Computed values

## gas-phase addition of N2H4 to WOF4 to form W(NH2NH)(OH)F4
transition-state theory with Eckart tunneling on CCSD(T)//ωB97X-D3(BJ) results
remark: not checked against measurements; may be far slower at low pressure; its basis overbinds saddles with such heavy atoms, so the barrier is probably too low
log10 k at 100 °C (high-pressure limit, k in cm³ molecule⁻¹ s⁻¹): -21.3
log10 k at 200 °C (high-pressure limit, k in cm³ molecule⁻¹ s⁻¹): -20.1
log10 k at 300 °C (high-pressure limit, k in cm³ molecule⁻¹ s⁻¹): -19.2
log10 k at 400 °C (high-pressure limit, k in cm³ molecule⁻¹ s⁻¹): -18.6

## gas-phase protolysis Pt(MeCp)(CH3)3 + HCOOH → Pt(HCOO)(CH3)3 + MeCpH, MeCpH: 1-methylcyclopentadiene
transition-state theory with Eckart tunneling on PW6B95-D3(BJ)//ωB97X-D3(BJ) results
remark: the same calculation in ωB97M-V missed its lab check on rates
log10 k at 100 °C (high-pressure limit, k in cm³ molecule⁻¹ s⁻¹): -26.1
log10 k at 200 °C (high-pressure limit, k in cm³ molecule⁻¹ s⁻¹): -24.0
log10 k at 300 °C (high-pressure limit, k in cm³ molecule⁻¹ s⁻¹): -22.5
log10 k at 400 °C (high-pressure limit, k in cm³ molecule⁻¹ s⁻¹): -21.4

## gas-phase formation of WH(O)Cl3 and SiH3SiH2Cl from WOCl4 and Si2H6 via ligand exchange
transition-state theory with Eckart tunneling on PBE0-D3(BJ)//ωB97X-D3(BJ) results
remark: not checked against measurements; part of the path wasn't followed, so the barrier may be higher
log10 k at 100 °C (high-pressure limit, k in cm³ molecule⁻¹ s⁻¹): -24.7
log10 k at 200 °C (high-pressure limit, k in cm³ molecule⁻¹ s⁻¹): -22.5
log10 k at 300 °C (high-pressure limit, k in cm³ molecule⁻¹ s⁻¹): -21.1
log10 k at 400 °C (high-pressure limit, k in cm³ molecule⁻¹ s⁻¹): -20.0

## the gas-phase oxidative addition Pt(CH2CHCH2)2 + H2 → PtH2(CH2CHCH2)2
transition-state theory with Eckart tunneling on ωB97M-V//ωB97X-D3(BJ) results
remark: this method missed its lab check on rates; may be far slower at low pressure
log10 k at 100 °C (high-pressure limit, k in cm³ molecule⁻¹ s⁻¹): -22.6
log10 k at 200 °C (high-pressure limit, k in cm³ molecule⁻¹ s⁻¹): -20.3
log10 k at 300 °C (high-pressure limit, k in cm³ molecule⁻¹ s⁻¹): -18.8
log10 k at 400 °C (high-pressure limit, k in cm³ molecule⁻¹ s⁻¹): -17.7

## gas-phase formation of MoH(O)F3 and AlH2F from MoOF4 and AlH3 via ligand exchange
transition-state theory with Eckart tunneling on PBE0-D3(BJ)//ωB97X-D3(BJ) results
remark: not checked against measurements; in ωB97M-V at 300 °C it's limited by collisions, so only an upper bound; overstated, as the saddle lies below the reactants; the pair may be trapped as a complex
log10 k at 100 °C (high-pressure limit, k in cm³ molecule⁻¹ s⁻¹): -9.4
log10 k at 200 °C (high-pressure limit, k in cm³ molecule⁻¹ s⁻¹): -9.3
log10 k at 300 °C (high-pressure limit, k in cm³ molecule⁻¹ s⁻¹): -9.3
log10 k at 400 °C (high-pressure limit, k in cm³ molecule⁻¹ s⁻¹): -9.2

## the gas-phase ligand exchange CuCl + SiH(CH3)3 → CuH + SiCl(CH3)3
transition-state theory with Eckart tunneling on CCSD(T)//ωB97X-D3(BJ) results
remark: not checked against measurements; overstated, as the saddle lies below the reactants; the pair may be trapped as a complex; its basis overbinds saddles with such heavy atoms, so the barrier is probably too low
log10 k at 100 °C (high-pressure limit, k in cm³ molecule⁻¹ s⁻¹): -11.5
log10 k at 200 °C (high-pressure limit, k in cm³ molecule⁻¹ s⁻¹): -11.8
log10 k at 300 °C (high-pressure limit, k in cm³ molecule⁻¹ s⁻¹): -12.1
log10 k at 400 °C (high-pressure limit, k in cm³ molecule⁻¹ s⁻¹): -12.2

## gas-phase abstraction from MoCl4 by atomic hydrogen to form MoCl3 and HCl
transition-state theory with Eckart tunneling on CCSD(T)//ωB97X-D3(BJ) results
remark: not checked against measurements; overstated, as the saddle lies below the reactants; its basis overbinds saddles with such heavy atoms, so the barrier is probably too low
log10 k at 100 °C (high-pressure limit, k in cm³ molecule⁻¹ s⁻¹): -10.0
log10 k at 200 °C (high-pressure limit, k in cm³ molecule⁻¹ s⁻¹): -10.1
log10 k at 300 °C (high-pressure limit, k in cm³ molecule⁻¹ s⁻¹): -10.1
log10 k at 400 °C (high-pressure limit, k in cm³ molecule⁻¹ s⁻¹): -10.1

## gas-phase reaction H2O + cyclo[OSiH2OSiH2] → HOSiH2OSiH2OH, second reactant: a molecular model of a siloxane ring of two Si; surface modeled: silica
transition-state theory with Eckart tunneling on PBE0-D3(BJ)//ωB97X-D3(BJ) results
remark: not checked against measurements
log10 k at 100 °C (high-pressure limit, k in cm³ molecule⁻¹ s⁻¹): -18.8
log10 k at 200 °C (high-pressure limit, k in cm³ molecule⁻¹ s⁻¹): -17.5
log10 k at 300 °C (high-pressure limit, k in cm³ molecule⁻¹ s⁻¹): -16.7
log10 k at 400 °C (high-pressure limit, k in cm³ molecule⁻¹ s⁻¹): -16.1

## gas-phase reaction HfCpCl3 + Si(OOH)(OSiH3)3 → Hf(OOSi(OSiH3)3)CpCl2 + HCl, second reactant: a molecular model of a hydroperoxide; surface modeled: silica
transition-state theory with Eckart tunneling on r2SCAN-D4//ωB97X-D3(BJ) results
remark: not checked against measurements; another of the model's groups binds in the highest saddle, which may lie too low; overstated, as the saddle lies below the reactants
log10 k at 100 °C (high-pressure limit, k in cm³ molecule⁻¹ s⁻¹): -15.2
log10 k at 200 °C (high-pressure limit, k in cm³ molecule⁻¹ s⁻¹): -15.8
log10 k at 300 °C (high-pressure limit, k in cm³ molecule⁻¹ s⁻¹): -16.2
log10 k at 400 °C (high-pressure limit, k in cm³ molecule⁻¹ s⁻¹): -16.4

## reaction of Rh(CH2CHCH2)3 with HCOOH to form Rh(CH2CHCH2)2(HCOO) and CH3CHCH2 in the gas phase
transition-state theory with Eckart tunneling on PW6B95-D3(BJ)//ωB97X-D3(BJ) results
remark: the same calculation in ωB97M-V missed its lab check on rates; part of the path wasn't followed, so the barrier may be higher
log10 k at 100 °C (high-pressure limit, k in cm³ molecule⁻¹ s⁻¹): -22.6
log10 k at 200 °C (high-pressure limit, k in cm³ molecule⁻¹ s⁻¹): -21.1
log10 k at 300 °C (high-pressure limit, k in cm³ molecule⁻¹ s⁻¹): -20.1
log10 k at 400 °C (high-pressure limit, k in cm³ molecule⁻¹ s⁻¹): -19.3

## gas-phase reaction HfCl4 + SiH(OSiH3)3 → HfHCl3 + SiCl(OSiH3)3, second reactant: a molecular model of a hydride; surface modeled: silica
transition-state theory with Eckart tunneling on ωB97M-V//ωB97X-D3(BJ) results
remark: not checked against measurements; another of the model's groups binds in the highest saddle, which may lie too low
log10 k at 100 °C (high-pressure limit, k in cm³ molecule⁻¹ s⁻¹): -24.4
log10 k at 200 °C (high-pressure limit, k in cm³ molecule⁻¹ s⁻¹): -22.7
log10 k at 300 °C (high-pressure limit, k in cm³ molecule⁻¹ s⁻¹): -21.5
log10 k at 400 °C (high-pressure limit, k in cm³ molecule⁻¹ s⁻¹): -20.6

## reaction of WF6 with H2O2 to form W(OOH)F5 and HF in the gas phase
transition-state theory with Eckart tunneling on PW6B95-D3(BJ)//ωB97X-D3(BJ) results
remark: the same calculation in ωB97M-V missed its lab check on rates
log10 k at 100 °C (high-pressure limit, k in cm³ molecule⁻¹ s⁻¹): -25.0
log10 k at 200 °C (high-pressure limit, k in cm³ molecule⁻¹ s⁻¹): -22.6
log10 k at 300 °C (high-pressure limit, k in cm³ molecule⁻¹ s⁻¹): -21.0
log10 k at 400 °C (high-pressure limit, k in cm³ molecule⁻¹ s⁻¹): -19.9

## gas-phase reaction MoCl5 + cyclo[OSiH2OSiH2OSiH2OSiH2] → Mo(OSiH2OSiH2OSiH2OSiH2Cl)Cl4, second reactant: a molecular model of a siloxane ring of four Si; surface modeled: silica
transition-state theory with Eckart tunneling on PBE0-D3(BJ)//ωB97X-D3(BJ) results
remark: not checked against measurements
log10 k at 100 °C (high-pressure limit, k in cm³ molecule⁻¹ s⁻¹): -23.1
log10 k at 200 °C (high-pressure limit, k in cm³ molecule⁻¹ s⁻¹): -21.7
log10 k at 300 °C (high-pressure limit, k in cm³ molecule⁻¹ s⁻¹): -20.7
log10 k at 400 °C (high-pressure limit, k in cm³ molecule⁻¹ s⁻¹): -20.0

## the gas-phase oxidative addition RhCl(CO) + NH3 → RhH(NH2)Cl(CO)
transition-state theory with Eckart tunneling on CCSD(T)//ωB97X-D3(BJ) results
remark: the same calculation in ωB97M-V missed its lab check on rates; needs a change of spin, so may be far slower; may be far slower at low pressure; its basis overbinds saddles with such heavy atoms, so the barrier is probably too low
log10(k_∞/cm³ molecule⁻¹ s⁻¹) at 100 °C on the singlet surface: -14.0
log10(k_∞/cm³ molecule⁻¹ s⁻¹) at 200 °C on the singlet surface: -13.7
log10(k_∞/cm³ molecule⁻¹ s⁻¹) at 300 °C on the singlet surface: -13.5
log10(k_∞/cm³ molecule⁻¹ s⁻¹) at 400 °C on the singlet surface: -13.3

## gas-phase reaction CH3CH2SH + Si(OH)(OSiH3)3 → H2O + Si(OSiH3)3(SCH2CH3), second reactant: a molecular model of a lone silanol; surface modeled: silica
transition-state theory with Eckart tunneling on ωB97M-V//ωB97X-D3(BJ) results
remark: not checked against measurements
log10 k at 100 °C (high-pressure limit, k in cm³ molecule⁻¹ s⁻¹): -37.0
log10 k at 200 °C (high-pressure limit, k in cm³ molecule⁻¹ s⁻¹): -32.8
log10 k at 300 °C (high-pressure limit, k in cm³ molecule⁻¹ s⁻¹): -30.0
log10 k at 400 °C (high-pressure limit, k in cm³ molecule⁻¹ s⁻¹): -28.0

## gas-phase reaction Ru(EtCp)2 + C6H5OH → Ru(OC6H5)(EtCp) + EtCpH, second reactant: a molecular model of a phenolic hydroxyl; surface modeled: an oxidised carbon mask, or a resist; EtCpH: 1-ethylcyclopentadiene
transition-state theory with Eckart tunneling on PW6B95-D3(BJ)//ωB97X-D3(BJ) results
remark: not checked against measurements
log10 k at 100 °C (high-pressure limit, k in cm³ molecule⁻¹ s⁻¹): -41.7
log10 k at 200 °C (high-pressure limit, k in cm³ molecule⁻¹ s⁻¹): -36.2
log10 k at 300 °C (high-pressure limit, k in cm³ molecule⁻¹ s⁻¹): -32.6
log10 k at 400 °C (high-pressure limit, k in cm³ molecule⁻¹ s⁻¹): -30.0